Calculated properties

A Ga atom (bonded to 4 O; 2.39 Å from the defect) at interstitial H (charge +1; as a hydroxyl; nearest metals Ga at 2.4 Å, Ga at 2.5 Å, Ga at 2.5 Å, Ga at 2.6 Å and Ga at 3.0 Å) in Ga2O3 (amorphous) was studied in DFT-r2SCAN (remark: not checked against measurements; a learned potential made the glass; without the cell's charged background, about 0.2 eV higher per unit of positive charge; with the core hole its sign may differ), where its initial-state Ga 1s core-level binding energy shift relative to the Ga average in the defect-free film equals 0.23 eV and its initial-state gallium 1s core-electron binding energy minus that of the same atom without the defect equals 0.28 eV.

A Ga atom (bonded to 5 O; to 6 O without the defect; 2.21 Å from the defect) at an O vacancy holding one H (charge +1; as H on metal; the missing O was bonded to 1 In and 2 Ga; nearest metals Ga at 1.9 Å, Ga at 2.2 Å, In at 2.8 Å, In at 3.4 Å and In at 3.5 Å) in In-Ga-Zn oxide (amorphous, 3:1:1 metal atomic ratio) was studied in DFT-r2SCAN (remark: not checked against measurements; a learned potential made the glass; without the cell's charged background, about 0.2 eV higher per unit of positive charge; with the core hole its sign may differ), where its initial-state Ga 1s core-level binding energy shift relative to the Ga average in the defect-free film equals 0.07 eV and its initial-state gallium 1s core-electron binding energy minus that of the same atom without the defect equals 0.39 eV.

Within DFT-r2SCAN, a Ga atom (bonded to 4 O; 3.59 Å from the defect) at interstitial H (charge -1; as H on metal; nearest metals Ga at 1.6 Å, In at 2.2 Å, Zn at 2.6 Å, Zn at 2.7 Å and Ga at 3.6 Å) in In-Ga-Zn oxide (amorphous, 1:1:2 metal atomic ratio) (remark: not checked against measurements; a learned potential made the glass; usually not the lowest form at this charge; includes a lasting rearrangement of the glass; without the cell's charged background, about 0.2 eV higher per unit of positive charge; with the core hole its sign may differ) is found to have an initial-state Ga 1s core-level binding energy shift relative to the Ga average in the defect-free film of -0.31 eV and an initial-state gallium 1s core-electron binding energy minus that of the same atom without the defect of -0.33 eV.

Within DFT-r2SCAN, a Ga atom (neighbours O at 1.80, 1.80, 1.87 and 1.88 Å; nearest metal Zn at 2.73 Å; 3.31 Å from the defect) at interstitial H (charge +1; as a hydroxyl; nearest metals Zn at 2.4 Å, Zn at 2.4 Å, Zn at 2.6 Å, Ga at 2.7 Å and Zn at 2.7 Å) in amorphous gallium zinc oxide with an atomic Ga:Zn ratio of 1:1 (remark: not checked against measurements; a learned potential made the glass; includes a lasting rearrangement of the glass; without the cell's charged background, about 0.2 eV higher per unit of positive charge; with the core hole its sign may differ) is found to have an initial-state Ga 1s core-level binding energy shift relative to the Ga average in the defect-free film of -0.30 eV and an initial-state gallium 1s core-electron binding energy minus that of the same atom without the defect of -0.36 eV.

A Ga atom (bonded to 5 O; to 4 O without the defect; 2.38 Å from the defect) at an O vacancy (charge +2; the missing O was bonded to 1 Ga and 2 Zn; nearest metals Zn at 2.0 Å, Ga at 2.4 Å, Zn at 2.7 Å, Zn at 2.8 Å and Ga at 3.3 Å) in In-Ga-Zn oxide (amorphous, 2:1:3 metal atomic ratio) was studied in DFT-r2SCAN (remark: not checked against measurements; a learned potential made the glass; includes a lasting rearrangement of the glass; without the cell's charged background, about 0.2 eV higher per unit of positive charge; with the core hole its sign may differ), where its initial-state Ga 1s core-level binding energy shift relative to the Ga average in the defect-free film equals 0.62 eV and its initial-state gallium 1s core-electron binding energy minus that of the same atom without the defect equals 0.78 eV.

Within DFT-r2SCAN, a Ga atom (bonded to 4 O; 3.23 Å from the defect) at an O vacancy holding one H (charge +1; as H on metal; the missing O was bonded to 3 Ga; nearest metals Ga at 1.6 Å, Ga at 2.7 Å, Ga at 3.2 Å, Ga at 3.4 Å and Zn at 3.4 Å) in amorphous gallium zinc oxide with an atomic Ga:Zn ratio of 2:1 (remark: not checked against measurements; a learned potential made the glass; without the cell's charged background, about 0.2 eV higher per unit of positive charge; with the core hole its sign may differ) is found to have an initial-state Ga 1s core-level binding energy shift relative to the Ga average in the defect-free film of 0.14 eV and an initial-state gallium 1s core-electron binding energy minus that of the same atom without the defect of 0.10 eV.

A Ga atom (with a share of the trapped electrons; neighbours O at 1.83, 1.88 and 1.93 Å; nearest metal Ga at 2.45 Å; 1.48 Å from the defect) at an O vacancy with one H 2.1 Å away (charge -1; as H on metal; the missing O was bonded to 3 Ga; the metals nearest to the vacant site are Ga at 1.5 Å, Ga at 1.6 Å, Ga at 2.1 Å, Ga at 3.2 Å and Zn at 3.3 Å) in amorphous gallium zinc oxide with an atomic Ga:Zn ratio of 5:1 was studied in DFT-r2SCAN (remark: not checked against measurements; a learned potential made the glass; metals trap two of the electrons; without the cell's charged background, about 0.2 eV higher per unit of positive charge; with the core hole its sign may differ), where its initial-state Ga 1s core-level binding energy shift relative to the Ga average in the defect-free film equals -0.14 eV and its initial-state gallium 1s core-electron binding energy minus that of the same atom without the defect equals -0.23 eV.

A Ga atom (bonded to 6 O; 3.65 Å from the defect) at an O vacancy holding one H (charge +1; as H on metal; the missing O was bonded to 1 In, 2 Ga and 1 Zn; nearest metals Ga at 1.9 Å, In at 2.4 Å, Zn at 2.5 Å, Ga at 2.6 Å and Ga at 3.5 Å) in In-Ga-Zn oxide (amorphous, 3:2:1 metal atomic ratio) was studied in DFT-r2SCAN (remark: not checked against measurements; a learned potential made the glass; without the cell's charged background, about 0.2 eV higher per unit of positive charge; with the core hole its sign may differ), where its initial-state Ga 1s core-level binding energy shift relative to the Ga average in the defect-free film equals -0.14 eV and its initial-state gallium 1s core-electron binding energy minus that of the same atom without the defect equals -0.02 eV.

A Ga atom (bonded to 4 O; 3.64 Å from the defect) at an O vacancy (charge 0; the missing O was bonded to 1 In and 2 Ga; nearest metals In at 1.6 Å, Ga at 1.8 Å, Ga at 2.1 Å, In at 2.9 Å and In at 3.6 Å) in In-Ga-Zn oxide (amorphous, 2:3:1 metal atomic ratio) was studied in DFT-r2SCAN (remark: not checked against measurements; a learned potential made the glass; with the core hole its sign may differ), where its initial-state Ga 1s core-level binding energy shift relative to the Ga average in the defect-free film equals -0.04 eV and its initial-state gallium 1s core-electron binding energy minus that of the same atom without the defect equals -0.01 eV.

Within DFT-r2SCAN, a Ga atom (bonded to 4 O; 3.30 Å from the defect) at an O vacancy (charge 0; the missing O was bonded to 4 Ga; nearest metals Ga at 1.5 Å, Ga at 2.0 Å, Ga at 2.3 Å, Ga at 2.4 Å and Ga at 3.3 Å) in amorphous indium gallium oxide with an atomic In:Ga ratio of 1:5 (remark: not checked against measurements; a learned potential made the glass; with the core hole its sign may differ) is found to have an initial-state Ga 1s core-level binding energy shift relative to the Ga average in the defect-free film of 0.27 eV and an initial-state gallium 1s core-electron binding energy minus that of the same atom without the defect of -0.16 eV.

A Ga atom (bonded to 5 O; to 4 O without the defect; 3.84 Å from the defect) at an O vacancy with one H 3.5 Å away (charge -1; as H on metal; the missing O was bonded to 1 In and 2 Ga; the metals nearest to the vacant site are In at 1.5 Å, Ga at 1.7 Å, In at 2.6 Å, Ga at 2.9 Å and Ga at 3.2 Å) in In-Ga-Zn oxide (amorphous, 1:2:1 metal atomic ratio) was studied in DFT-r2SCAN (remark: not checked against measurements; a learned potential made the glass; metals trap two of the electrons, and in HSE06 such forms are almost never as stable as charge +1; without the cell's charged background, about 0.2 eV higher per unit of positive charge; with the core hole its sign may differ), where its initial-state Ga 1s core-level binding energy shift relative to the Ga average in the defect-free film equals -0.56 eV and its initial-state gallium 1s core-electron binding energy minus that of the same atom without the defect equals -0.34 eV.

Within DFT-r2SCAN, a Ga atom (bonded to 4 O; 3.89 Å from the defect) at an O vacancy holding one H (charge -1; as H on metal; the missing O was bonded to 1 Ga and 3 Zn; nearest metals Zn at 1.3 Å, Ga at 1.7 Å, Zn at 2.0 Å, Zn at 2.1 Å and Zn at 3.2 Å) in amorphous gallium zinc oxide with an atomic Ga:Zn ratio of 1:2 (remark: not checked against measurements; a learned potential made the glass; it may ionize in a larger cell; metals trap two of the electrons, and in HSE06 such forms are almost never as stable as charge +1; without the cell's charged background, about 0.2 eV higher per unit of positive charge; with the core hole its sign may differ) is found to have an initial-state Ga 1s core-level binding energy shift relative to the Ga average in the defect-free film of -0.01 eV and an initial-state gallium 1s core-electron binding energy minus that of the same atom without the defect of 0.03 eV.